HSE06 run on monoclinic ZrO2, Zn at the Zr position, charge -1, spin 1/2, about C1 symmetry, nucleus: Zr with 7 O at 2.06 to 2.28 Å, 2.13 Å from the atom with the most spin (remark: this charge is never the stable one; the isotropic part is numerically unsure by about 3 MHz; the isotropic part lacks core polarization) finished: isotropic ⁹¹Zr hyperfine coupling a = 10.5 MHz
rev-vdW-DF2 run on clean rutile TiO2 (110) surface, ordered monolayer of the carboxylic acid C12H22O2 (R-COOH → RCOO* + H*, R = undec-10-enyl, H* on a surface anion), areal density 2.61 nm⁻², 1-molecule supercell (remark: this kind of calculation missed its lab check; sensitive to the slab's thickness; such tilts were far too large) finished: tilt of the tails from the surface normal = 64 degrees